First-principles data

| compound | symmetry | system | functional | remark | result |
|---|---|---|---|---|---|
| TaPd₂Al | P4/mmm, No. 123 | - | HISS+SOC | - | DOS within ~0.2 eV of E_F 0.465 states/eV per atom; average Fermi velocity 6.460 10⁵ m/s |
| Cd₃HgSTe₃ | P3m1, No. 156 | - | PBEsol | - | VRH shear modulus G 13.54 GPa; Young's modulus E in the Hill approximation 36.85 GPa; stiffness matrix element C11 62.35 GPa; stiffness matrix element C12 36.94 GPa; stiffness matrix element C13 31.19 GPa; stiffness matrix element C33 73.56 GPa |
| Al₂BP₃ | I-4m2, No. 119 | +6.75% [110]/[001] shear strain | DD-RSH-CAM | - | theoretical VBM–CBM gap 1.31 eV |
| BaScCu₂Ge₂ | P-3m1, No. 164 | - | HSE06 | doubtful: it includes the strain energy of another functional's geometry | formation enthalpy -0.60 eV/atom |
| RbFeSe2 | I-4m2 | - | r²SCAN | not the ground state; doubtful: it relaxed to a cell whose proportions differ from the given one's by over 8% | net magnetization 1.22 μB per atom |
| GaNbO₄ | Cmcm, No. 63 | cell parameters taken from LuNbO₄ | r²SCAN+D3(BJ) | - | lowest q = 0 optical phonon frequency ν_opt (minus sign if imaginary) -179.4 cm-1; average high-frequency dielectric constant 3.689; direction-averaged n(0) 1.921 |
| YScCu₂ | P4/mmm, No. 123 | - | HSE06 | - | theoretical VBM–CBM gap 0.00 eV |
| PbGe₃O₈ | Cmmm, No. 65 | - | PBEsol | doubtful: the gap is so narrow that the bands may be inverted | electron band mass 0.14 m_0 |
| Ni₃Al₂Bi | P-6m2, No. 187 | - | PBEsol | - | lowest q = 0 optical phonon frequency ν_opt (minus sign if imaginary) 113.4 cm-1 |
| LuAlTa₂O₈ | Cmmm, No. 65 | - | PBEsol0 | - | theoretical lowest direct bandgap 4.824 eV |
| Na₂MoBr₆ | R-3, No. 148 | uniaxial strain ε = -3% along [11-20] | rVV10 | - | DOS within ~0.2 eV of E_F 0.597 states/eV per atom; degree of spin polarisation around E_F 100 %; largest local magnetic moment (spin contribution) 1.657 μ_B; energy relative to the unstrained structure 1.927 meV atom⁻¹; uniaxial stress (tension positive) -0.737 GPa |
| K2PbHfTe4 | P2/m | at 1.5 GPa | HSE06 | - | lowest q = 0 optical phonon frequency ν_opt (minus sign if imaginary) 38.04 cm-1 |
| TiTaInC | P-6m2, No. 187 | - | r²SCAN | - | mass per unit volume 9.746 g/cm^3; mean nearest-neighbor separation 2.359 Å; a-axis length 3.117 Å; c-axis lattice parameter 14.40 Å; ⟨d⟩ from the Ta site to its 3 NNs 2.193 Å |
| Ga3PSb2 | I-4m2 | - | HSE06 | - | volume 25.9 Å3/atom |
| V₅Ge | Cmmm, No. 65 | pressurized to 5 GPa | PBEsol | - | volume 12.7 Å3/atom |
| RbLi₂Bi | Pmmn, No. 59 | - | SevenNet-0 (machine-learned potential) | - | incompressibility 16 GPa |
| Cd₃Hg₂S₄Te | Imm2, No. 44 | pressurized to 2 GPa | HSE06 | - | theoretical lowest direct bandgap 0.789 eV |
| ordered Hf₀.₅Ti₀.₅Se₂ | C2/m, No. 12 | - | LDA | - | DOS within ~0.2 eV of E_F 0.225 states/eV per atom |
| AgAu₂PS₄ | I-42m, No. 121 | - | PBEsol | - | formation enthalpy -0.05 eV/atom |
| SrPt₂Zn₃ | P6/mmm, No. 191 | - | HSE06 | - | formation enthalpy -0.69 eV/atom |
| FeRhNi | I4mm, No. 107 | - | PBEsol | - | a-axis length 2.591 Å; c-axis lattice parameter 10.55 Å; mass per unit volume 10.19 g/cm^3; mean nearest-neighbor separation 2.498 Å |
| K₂SeO₃ | P-3m1, No. 164 | - | LDA | - | average high-frequency dielectric constant 2.655; direction-averaged n(0) 1.629; double refraction (n_e − n_o) -0.054 |
| AsAt3 | R-3 | - | r²SCAN+D3(BJ) | - | formation enthalpy -0.38 eV/atom |
| SrYRu₂Si₂ | P4mm, No. 99 | cell parameters taken from LaYRu₂Si₂ | r²SCAN | - | mean nearest-neighbor separation 2.616 Å; ⟨d⟩ from the Sr site to its 10 NNs 3.248 Å |
| HfNbTi₂N₄ | I4/mmm, No. 139 | - | PBEsol | without LO-TO splitting | highest-frequency Γ mode without LO–TO splitting 630 cm-1 |
| Sc₂TiRh₃ | P4/mmm, No. 123 | - | PET-OMat-S (machine-learned potential) | - | lowest q = 0 optical phonon frequency ν_opt (minus sign if imaginary) 85.21 cm-1 |
| AgNbSe₃ | Cmcm, No. 63 | - | PET-OMat-S (machine-learned potential) | - | lowest q = 0 optical phonon frequency ν_opt (minus sign if imaginary) 20.20 cm-1 |
| Mg₂BeHgZn₂Te₆ | C2, No. 5 | - | MACE-MPA-0 (machine-learned potential) | - | volume 31.1 Å3/atom |
| Cu2CdSnSeTe3 | Cm | - | MACE-MPA-0 (machine-learned potential) | - | incompressibility 43 GPa |
| Pb2TeBr2 | R-3m | on the lattice of Pb2TeI2 | rVV10 | without LO-TO splitting | highest-frequency Γ mode without LO–TO splitting 116 cm-1 |
| Ta₃CrMo₂ | P4/mmm, No. 123 | - | r²SCAN | - | DOS within ~0.2 eV of E_F 0.809 states/eV per atom |
| Ba4SiGeTe4Se4 | Pm | - | DD-RSH-CAM | - | theoretical VBM–CBM gap 2.05 eV |